First-principles data

At the DFT-r2SCAN level, an O atom (bonded to 1 In and 2 Zn; 2.51 Å from the defect) at interstitial H (charge -1; as H on metal; nearest metals Ga at 1.6 Å, Zn at 1.8 Å, In at 2.5 Å, Zn at 2.7 Å and Ga at 3.1 Å) in In-Ga-Zn oxide (amorphous, 4:1:1 metal atomic ratio) (remark: not checked against measurements; a learned potential made the glass; usually not the lowest form at this charge; includes a lasting rearrangement of the glass; without the cell's charged background, about 0.2 eV higher per unit of positive charge; with the core hole its sign may differ) shows an initial-state contribution to the O 1s binding energy shift from the average over O atoms in the defect-free film of -0.88 eV and an initial-state oxygen 1s core-electron binding energy minus that of the same atom without the defect of -0.14 eV. According to DFT-r2SCAN, an O atom (bonded to 1 In, 1 Ga and 1 Zn; to 1 In, 1 Ga and 2 Zn without the defect; 3.33 Å from the defect) at interstitial H (charge -1; as H on metal; nearest metals Zn at 1.6 Å, Ga at 1.8 Å, Zn at 2.9 Å, Ga at 3.0 Å and Ga at 3.3 Å) in amorphous In-Ga-Zn oxide (In:Ga:Zn = 1:1:2) (remark: not checked against measurements; a learned potential made the glass; usually not the lowest form at this charge; includes a lasting rearrangement of the glass; without the cell's charged background, about 0.2 eV higher per unit of positive charge; with the core hole its sign may differ) has an initial-state contribution to the O 1s binding energy shift from the average over O atoms in the defect-free film of -0.40 eV and an initial-state oxygen 1s core-electron binding energy minus that of the same atom without the defect of -0.73 eV. At the DFT-r2SCAN level, an O atom (bonded to 2 Ga and 1 Zn; to 3 Ga without the defect; 2.69 Å from the defect) at interstitial H (charge -1; as H on metal; nearest metals Ga at 1.6 Å, Ga at 2.7 Å, Ga at 3.2 Å, Ga at 3.2 Å and Zn at 3.4 Å) in non-crystalline Ga-Zn oxide of metal composition Ga:Zn = 5:1 (remark: not checked against measurements; a learned potential made the glass; usually not the lowest form at this charge; includes a lasting rearrangement of the glass; without the cell's charged background, about 0.2 eV higher per unit of positive charge; with the core hole its sign may differ) shows an initial-state contribution to the O 1s binding energy shift from the average over O atoms in the defect-free film of -0.75 eV and an initial-state oxygen 1s core-electron binding energy minus that of the same atom without the defect of -0.26 eV. According to DFT-r2SCAN, an O atom (bonded to 3 In; 2.87 Å from the defect) at an O vacancy holding two H (charge +2; as one H on metal and a hydroxyl; the missing O was bonded to 3 In; nearest metals In at 1.9 Å, In at 2.2 Å, In at 2.7 Å, In at 3.1 Å and In at 3.3 Å) in non-crystalline In-Zn oxide of metal composition In:Zn = 5:1 (remark: not checked against measurements; a learned potential made the glass; without the cell's charged background, about 0.2 eV higher per unit of positive charge; with the core hole its sign may differ) has an initial-state contribution to the O 1s binding energy shift from the average over O atoms in the defect-free film of -0.31 eV and an initial-state oxygen 1s core-electron binding energy minus that of the same atom without the defect of 0.02 eV. At the DFT-r2SCAN level, an O atom (neighbours Ga at 1.88 Å (which has 4 O), In at 2.10 Å (6 O), In at 2.25 Å (5 O), Zn at 2.44 Å (5 O); 3.33 Å from the defect) at an O vacancy (charge +2; the missing O was bonded to 3 In and 1 Ga; nearest metals Ga at 2.0 Å, In at 2.3 Å, In at 2.4 Å, In at 2.9 Å and In at 3.5 Å) in In-Ga-Zn oxide (amorphous, 10:1:1 metal atomic ratio) (remark: not checked against measurements; a learned potential made the glass; includes a lasting rearrangement of the glass; without the cell's charged background, about 0.2 eV higher per unit of positive charge; with the core hole its sign may differ) shows an initial-state contribution to the O 1s binding energy shift from the average over O atoms in the defect-free film of 0.21 eV and an initial-state oxygen 1s core-electron binding energy minus that of the same atom without the defect of -0.46 eV. According to DFT-r2SCAN, an O atom (neighbours Ga at 1.87 Å (which has 4 O), Ga at 1.90 Å (5 O), Zn at 2.00 Å (4 O)) in In-Ga-Zn oxide (amorphous, 1:4:1 metal atomic ratio) (defect-free quenched configuration #4) (remark: not checked against measurements; a learned potential made the glass) has an initial-state contribution to the O 1s binding energy shift from the average over O atoms in the defect-free film of -0.33 eV. According to DFT-r2SCAN, an O atom (bonded to 1 Ga and 3 Zn; 2.67 Å from the defect) at an O vacancy with one H 2.9 Å away (charge -1; as H on metal; the missing O was bonded to 1 Ga and 2 Zn; the metals nearest to the vacant site are Ga at 1.5 Å, Zn at 1.7 Å, Zn at 1.8 Å, Zn at 2.7 Å and Ga at 3.3 Å) in In-Ga-Zn oxide (amorphous, 1:3:6 metal atomic ratio) (remark: not checked against measurements; a learned potential made the glass; metals trap two of the electrons, and in HSE06 such forms are almost never as stable as charge +1; without the cell's charged background, about 0.2 eV higher per unit of positive charge; with the core hole its sign may differ) has an initial-state contribution to the O 1s binding energy shift from the average over O atoms in the defect-free film of -0.11 eV and an initial-state oxygen 1s core-electron binding energy minus that of the same atom without the defect of -0.35 eV. At the DFT-r2SCAN level, an O atom (bonded to 3 In; to 3 In and 1 Zn without the defect; 2.42 Å from the defect) at an O vacancy (charge +2; the missing O was bonded to 3 In and 1 Zn; nearest metals In at 2.2 Å, In at 2.4 Å, In at 2.4 Å, Zn at 2.9 Å and Ga at 3.5 Å) in In-Ga-Zn oxide (amorphous, 2:1:1 metal atomic ratio) (remark: not checked against measurements; a learned potential made the glass; includes a lasting rearrangement of the glass; without the cell's charged background, about 0.2 eV higher per unit of positive charge; with the core hole its sign may differ) shows an initial-state contribution to the O 1s binding energy shift from the average over O atoms in the defect-free film of -0.03 eV and an initial-state oxygen 1s core-electron binding energy minus that of the same atom without the defect of 0.58 eV. At the DFT-r2SCAN level, an O atom (bonded to 2 In and 2 Zn; 2.72 Å from the defect) at an O vacancy (charge +2; the missing O was bonded to 1 In and 2 Zn; nearest metals Zn at 1.9 Å, Zn at 2.2 Å, Zn at 2.6 Å, In at 3.0 Å and In at 3.4 Å) in amorphous In-Ga-Zn oxide (In:Ga:Zn = 1:1:4) (remark: not checked against measurements; a learned potential made the glass; without the cell's charged background, about 0.2 eV higher per unit of positive charge; with the core hole its sign may differ) shows an initial-state contribution to the O 1s binding energy shift from the average over O atoms in the defect-free film of 0.29 eV and an initial-state oxygen 1s core-electron binding energy minus that of the same atom without the defect of 0.20 eV. At the DFT-r2SCAN level, an O atom (bonded to 1 In, 1 Ga and 2 Zn; to 1 Ga and 2 Zn without the defect; 2.80 Å from the defect) at an O vacancy with two H 2.1 and 4.1 Å away (charge +2; as one H on metal and a hydroxyl; the missing O was bonded to 1 In and 2 Ga; the metals nearest to the vacant site are Ga at 2.4 Å, In at 2.5 Å, Ga at 2.6 Å, In at 3.2 Å and In at 3.3 Å) in In-Ga-Zn oxide (amorphous, 3:2:1 metal atomic ratio) (remark: not checked against measurements; a learned potential made the glass; without the cell's charged background, about 0.2 eV higher per unit of positive charge; with the core hole its sign may differ) shows an initial-state contribution to the O 1s binding energy shift from the average over O atoms in the defect-free film of 0.09 eV and an initial-state oxygen 1s core-electron binding energy minus that of the same atom without the defect of 0.27 eV. At the DFT-r2SCAN level, an O atom (bonded to 2 In and 2 Zn; 2.68 Å from the defect) at interstitial H (charge -1; as H on metal; nearest metals Zn at 1.7 Å, Zn at 1.8 Å, In at 2.9 Å, Zn at 3.0 Å and Zn at 3.2 Å) in non-crystalline In-Zn oxide of metal composition In:Zn = 1:2 (remark: not checked against measurements; a learned potential made the glass; usually not the lowest form at this charge; without the cell's charged background, about 0.2 eV higher per unit of positive charge; with the core hole its sign may differ) shows an initial-state contribution to the O 1s binding energy shift from the average over O atoms in the defect-free film of -0.15 eV and an initial-state oxygen 1s core-electron binding energy minus that of the same atom without the defect of -0.30 eV. According to DFT-r2SCAN, an O atom (bonded to 3 In and 1 Ga; 3.74 Å from the defect) at an O vacancy (charge +2; the missing O was bonded to 3 In; nearest metals In at 2.7 Å, In at 2.7 Å, Ga at 2.8 Å, In at 2.9 Å and In at 3.2 Å) in non-crystalline In-Ga oxide of metal composition In:Ga = 1:1 (remark: not checked against measurements; a learned potential made the glass; without the cell's charged background, about 0.2 eV higher per unit of positive charge; with the core hole its sign may differ) has an initial-state contribution to the O 1s binding energy shift from the average over O atoms in the defect-free film of 0.56 eV and an initial-state oxygen 1s core-electron binding energy minus that of the same atom without the defect of 0.00 eV.